We ran RPBE on substitutional Cu on the Al site at the Σ7(321)[1̄11] symmetric tilt grain boundary in CsCl-type RuAl (1.0 solutes per nm² of boundary) (remark: not checked against measurements) and found that its segregation energy from the same sort of site in bulk RuAl (negative if bound) at the most stable site is -0.41 eV.